Calculated properties

crystal & space group & system & functional & remark & result \\
\hline
all-amorphous Al2O3-on-SiO2 stack & - & O vacancy with added 2 F (charge 0; 0.2 Å into the amorphous Al2O3 from the interface; nearest its centre are F at 0.9 Å, Si at 1.6 Å and F at 1.7 Å) in a stack & PBEsol on HSE06 geometries & atoms' shifts narrowly missed their lab check; one small model of the interface & defect-induced initial-state O 1s core-level shift for one atom 4.6 Å from the defect center -0.03 eV \\
tetragonal GeO2 & - & defect pair of a substitutional Ga impurity at the Ge site and a substitutional Si impurity at the Ge site (Ga_Ge–Si_Ge), charge 0, spin 1/2, about Cs symmetry, nucleus: O with 1 Si at 1.83 Å and 2 Ge at 1.92 Å, 2.51 Å from the atom with the most spin, mean of 2 alike & HSE06 & - & ¹⁷O principal hyperfine coupling constant (smallest in magnitude) 0.81 MHz; ¹⁷O principal hyperfine coupling constant (middle by magnitude) 1.02 MHz; ¹⁷O principal hyperfine coupling constant (largest in magnitude) -30.8 MHz; core correction A1c to the ¹⁷O Fermi-contact hyperfine coupling 8.66 MHz \\
pristine Co(0001) & - & Si atom (in SiH3; bonded to 3 H, and to 3 Co of the surface) of the adsorbed product of the step SiH3(NiPr2) → SiH3* + NiPr2*, surface concentration Γ = 1.19 nm⁻² & r²SCAN on r²SCAN+rVV10 geometries & the product may have lower forms & ground-state q_Bader(Si) 1.62 e; final-state partial charge on Si from Bader analysis, including the charge of the core hole 0.47 e; core-hole-induced increase in the adsorbate's Bader electron count (overestimates CT) 1.22 \\
Zn_1 on W(100) & - & - & r²SCAN+rVV10 & this method missed its lab check on metal adatoms; the program warned about an electronic state; the slab's magnetism may be an artefact & energy change on adsorbing an isolated atom on the surface (negative if bound) -2.544 eV \\
amorphous phase of In-Ga-Zn-O with 1:1:2 cation stoichiometry & - & O atom (bonded to 2 In and 2 Zn; 2.89 Å from the defect) at an O vacancy holding two H (charge +2; as one H on metal and a hydroxyl; the missing O was bonded to 2 In and 2 Zn; nearest metals Zn at 1.9 Å, In at 2.2 Å, In at 2.5 Å, Zn at 2.6 Å and Ga at 3.3 Å) & r2SCAN & not checked against measurements; a learned potential made the glass; without the cell's charged background, about 0.2 eV higher per unit of positive charge; with the core hole its sign may differ & initial-state O 1s binding energy relative to the average for oxygen in the defect-free film 0.40 eV; initial-state chemical shift of the O 1s XPS binding energy from the same atom's defect-free value 0.35 eV \\
tetragonal CuAl2 & I4/mcm & interstitial O paired with interstitial S, modelled in a 96-site supercell of the θ phase & r2SCAN & not checked against measurements; the lone S has another site of nearly the same energy; may not be converged with the k-mesh & maximum binding energy among the configurations examined (attraction positive) 0.013 eV \\
amorphous Ga-Zn oxide (Ga:Zn = 5:1) & - & Ga atom (bonded to 4 O; 3.81 Å from the defect) at an O vacancy with one H 2.0 Å away (charge -1; as H on metal; the missing O was bonded to 3 Ga; the metals nearest to the vacant site are Ga at 1.2 Å, Ga at 1.5 Å, Ga at 2.9 Å, Ga at 3.3 Å and Ga at 3.5 Å) & HSE06 on r²SCAN geometries & such values missed their lab check; a learned potential made the glass; metals trap two of the electrons; includes a lasting rearrangement of the glass & ⁷¹Ga QCC (C_Q) 12.8 MHz \\
monoclinic HfO2 & P21/c & defect pair of a substitutional Sc impurity at the Hf site and a substitutional Zr impurity at the Hf site (Sc_Hf–Zr_Hf), charge 0, spin 1/2, about C1 symmetry, nucleus: Sc with 7 O at 2.06 to 2.33 Å, part of the defect, 2.19 Å from the atom with the most spin & HSE06 & transition-metal guests' couplings missed their lab check & isotropic ⁴⁵Sc hyperfine coupling constant A_iso -11.7 MHz; ⁴⁵Sc dipolar hyperfine coupling constant T (A∥ = a_iso + 2T) -0.29 MHz \\
trigonal Pd2Al3 & P-3m1 & N at a vacancy of Pd near Pd on Al's site, replacing one 1a Al atom & PBEsol & not checked against measurements; probably only metastable against splitting into two defects & formation energy relative to that of interstitial N next to a vacancy of Al, vacancy on the 1an Al site -0.35 eV \\
zinc substituting for aluminum near the interface of amorphous Al2O3 on amorphous InGaZn4O7 & - & 0.1 Å from interface 2 in a-Al2O3, coordinated by 4 O & HISS & one site in one model; the same calculation in HSE06 missed its lab check & Et − Ev (0/-1), a-InGaZn4O7 1.29 eV \\
AlCl3* dissociation to AlCl2* and Cl* on the Al/Ir-terminated IrAl(110) surface at a preadsorbed Al coverage of 3.9 nm⁻² & - & in-plane cell area 1.02 nm² & r²SCAN+rVV10//rev-vdW-DF2 & the same calculation in rev-vdW-DF2 missed its lab check on clean surfaces' barriers & TS energy vs. gas-phase reactant -1.59 eV \\
(Sr, Ta) co-doped monoclinic Hf0.5Zr0.5O2 (P21/c) with 6.25% Sr and 12.5% Ta on the cation sites & - & relaxed lattice parameters and positions (zero stress), one Hf13Zr13Ta4Sr2O64 SQS, no configurational averaging & r2SCAN & not checked against measurements & energy above the polar orthorhombic phase (Pca2_1) -62.4 meV per formula unit \\
amorphous In-Zn mixed oxide with a molar In-to-Zn ratio of 2:1 & - & O atom (of a hydroxyl; neighbours In at 2.19 Å (which has 5 O), In at 2.28 Å (6 O), In at 2.32 Å (5 O); H at 0.978 Å; 0.98 Å from the defect) at interstitial H (charge -1; as a hydroxyl; nearest metals In at 2.4 Å, In at 2.7 Å, In at 2.7 Å, In at 3.3 Å and In at 3.4 Å) & HSE06 ΔSCF on r²SCAN geometries & a learned potential made the glass; it may ionize in a larger cell; metals trap two of the electrons, and in HSE06 such forms are almost never as stable as charge +1; without the cell's charged background, about 0.2 eV higher per unit of positive charge & O 1s XPS binding energy shift vs. the mean over O atoms in the defect-free film 1.70 eV \\
hexagonal NbSi2 & P6222 & free-standing (10-11) nanofilm (thickness 0.78 nm), 20 atomic layers, symmetric Si termination, as-cut d12 = 0.67 Å to the subsurface Si layer, T = 300 K, I ∥ [1-210] & PBEsol on rescaled r²SCAN geometries & not checked against measurements; partly reconstructed from the ideal cut & width-normalised Sharvin conductance GSh/W 1.79 G₀/nm; area-normalized ballistic conductance 0.179 ×10¹⁵ S/m²; ratio of ballistic conductance per cross-sectional area to that of the bulk 0.496; conductivity ratio σ/σ_bulk assuming equal, constant relaxation times 0.332 \\
interfacial S-vacancy–NH complex at the a-Al2O3/1L-MoS2 interface & - & 1.5 Å from interface 1, on the MoS2 monolayer side & r²SCAN+rVV10 & one site in one model; a broken-symmetry spin state; not checked against measurements & binding energy (positive if bound) relative to a free NH radical (Fermi level at the CBM of monolayer MoS2) 5.95 eV \\
wurtzite ZnO & P63mc & Sb on Zn's site, net spin 1 μB at charge +2 and 0 μB at charge +1 & DD-r²SCAN & one charge is never the lowest (negative U); such values missed their lab check & E(q = +2, Req of q = +1) − E(q = +2, Req of q = +2) 0.93 eV; SHR in charge state +2, from the geometry of charge state +1 33; effective mode energy in charge state +2, one-dimensional +2/+1 configuration coordinate 24 meV; E(q = +1, Req of q = +2) − E(q = +1, Req of q = +1) 0.81 eV; SHR in charge state +1, from the geometry of charge state +2 25; effective mode energy in charge state +1, one-dimensional +2/+1 configuration coordinate 27 meV \\